According to r2SCAN meta-GGA, nickel incorporated on the aluminum sublattice in AlTi3C [R-3m, No. 166] (on 1 of 7 sublattice sites) has a density of states within about 0.4 eV of the Fermi energy of 0.632 states/eV per atom.
At the EAM (force field) level, the (110) surface of AuAg4 [I4/mmm] (4.1 Å film) shows a surface energy per unit area of 1.02 J/m^2.
At the WC level, titanium incorporated on the zirconium sublattice in AlZrSr2O6 [Fm-3m, No. 225] (on 1 of 4 sublattice sites) (remark: doubtful: it includes the strain energy of another functional's geometry) shows a substitutional energy of 0.32 eV.
At the DFT (PBEsol) level, Tl2ZnMgCs2F8 [Amm2, No. 38] shows an electron band mass of 0.59 m_e.
At the r2SCAN meta-GGA level, a thin film exposing the (001) face of NiIr2Ge4 (~11 Å thick, indexed on the ordered crystal's axes) shows a density of states within about 0.2 eV of the Fermi energy of 0.478 states/eV per atom.
At the HSE06 hybrid DFT level, a neutral hafnium-on-magnesium antisite defect in SnHfMg4O8 [F-43m, No. 216] (calculated in a cell of 28 atoms) shows an average outward displacement of the defect's nearest neighbors of -0.038 Å and a largest atomic shift in the host crystal of 0.275 Å.
According to DFT (PBEsol), MoCu5 [P2/m] has an average volume per atom of 12.2 A^3/atom.
At the DFT (PBEsol) level, Mo2TiHf5N8 [P2/m, No. 10] shows a density of states within about 0.4 eV of the Fermi energy of 0.426 states/eV per atom.
According to WC, AlAuNiHf [P-3m1, No. 164] (remark: doubtful: it includes the strain energy of another functional's geometry) has an E_f of -0.61 eV per atom.
According to WC, Pb substituting for Al (site 2 of 3) in Ga5Al3As8 [R3m] (1 in 9) (remark: doubtful) has a net magnetic moment of the simulation cell (spin only) of 0.359 μ_B and a maximum local spin moment of 0.060 μ_B.
According to r2SCAN meta-GGA, a neutral vacant gold site in AuTi4C2Sb [P-6m2, No. 187] (pure-element reservoirs, 32-atom supercell) has a defect formation energy of 1.78 eV.
According to vdW-DF2, the (10-10) surface of Sn2In3NiY3 [P-62m, No. 189] (6.5-Å-thick slab) (remark: doubtful: it includes the strain energy of another functional's geometry) has a surface energy per unit area of 0.54 J/m^2.